Computed values

HSE06 run on monoclinic HfO₂ (space group P2₁/c), N–Sr complex (N_O–Sr_Hf) (remark: N_O–Sr_Hf(0) has rearranged away from the named sites; the host may rearrange around N_O–Sr_Hf(0)) finished: metastable transition level above valence band (+1/0) = 1.75 eV, metastable transition level below conduction band (+1/0) = 3.93 eV